## cubic BP, substitutional As impurity at the P site
r2SCAN with HSE06 band edges results
only stable charge state: 0.00 e

## CuAu-ordered GaAlAs2 (space group P-4m2), substitutional Er impurity at the Ga site, alloy with ordered site occupancies
r2SCAN with HSE06 band edges results
only stable charge state: 0.00 e

## 4H-SiC (space group P63mc), Hf on Si's site, on the 2a site with 4 C neighbours at a mean 1.88 Å
DD-RSH-CAM results
only stable charge state: 0.00 e

## cubic BAs (space group F-43m), P on As's site
hybrid DFT (HSE06) results
only stable charge state: 0.00 e

## α-SnO, substitutional Mn impurity at the Sn site
hybrid DFT (HSE06) results
remark: this method missed its lab check
only stable charge state: 0.00 e

## diamond-cubic Ge (space group Fd-3m), interstitial O
hybrid DFT (HSE06) results
remark: a further charge may be stable; a lower state may be missing; this method missed its lab check
only stable charge state: 0.00 e